Computed values

We ran DFT (r2SCAN) on YTi2Ga4 in I4/mmm and found that its 11 component of the elastic stiffness tensor in Voigt notation is 199 GPa, its 12 component of the elastic stiffness tensor in Voigt notation is 80.1 GPa, its 13 component of the elastic stiffness tensor in Voigt notation is 49.9 GPa, its 33 component of the elastic stiffness tensor in Voigt notation is 171 GPa, its 44 component of the elastic stiffness tensor in Voigt notation is 47.4 GPa and its 66 component of the elastic stiffness tensor in Voigt notation is 97.8 GPa. We ran r2SCAN+rVV10 on K8Bi2Po in Immm and found that its electric field gradient (EFG) Vzz at bismuth nuclei is -12.8 ×10²¹ V/m², its (Vxx − Vyy)/Vzz at the Bi site is 0.19, its size of the Bi NMR quadrupolar coupling CQ is 130 MHz, its highest-frequency Bi NQR line is 21.6 MHz, its electric field gradient (EFG) Vzz at polonium nuclei is 19.9 ×10²¹ V/m² and its (Vxx − Vyy)/Vzz at the Po site is 0.27. When Pd6GaAl2 in P42/mnm is calculated with DFT (r2SCAN), the L* (CIELAB colour) is 79, the CIE 1976 a* coordinate is 2, the b* (CIELAB color) is 5 and the chroma in the CIE L*a*b* colour space is 5. When Y2AgGa in Amm2 is calculated with DFT (r2SCAN), the plasma energy ħω_p is 3.20 eV, the rms band velocity at the Fermi level is 3.86 ×10⁵ m/s, the ρ0 × λ is 19.7 ×10⁻¹⁶ Ω m², the minimum unscreened plasma frequency is 2.26 eV, the ωp,max is 4.42 eV and the best-axis ρλ is 11.4 ×10⁻¹⁶ Ω m². We ran DFT (r2SCAN) on FePd15Bi4 in P4/mmm and found that its plasma energy ħω_p is 2.83 eV, its rms band velocity at the Fermi level is 3.11 ×10⁵ m/s, its ρ0 × λ is 22.5 ×10⁻¹⁶ Ω m², its minimum unscreened plasma frequency is 2.19 eV, its ωp,max is 3.10 eV and its best-axis ρλ is 18.9 ×10⁻¹⁶ Ω m². When Rb3GeSe3 in C2/m is calculated with r2SCAN+rVV10 shifted to the HSE06 gap, the long-wavelength refractive index is 2.08, the electronic contribution to the dielectric constant is 4.33, the n(589 nm) is 2.22, the birefringence in the long-wavelength limit is 0.039, the optical birefringence at 589 nm is 0.022 and the V-number is 8.2. When Nb2MoS6 in C2/m is calculated with r2SCAN+rVV10, the reflectance dip wavelength is 420 nm and the reflectivity at the bottom of the spectral dip is 25 %. When Ca5ZnGa4 in P4/mmm is calculated with DFT (r2SCAN), the interband ε2 at 3 eV is 7.6 and the interband ε2 at 5 eV is 4.7.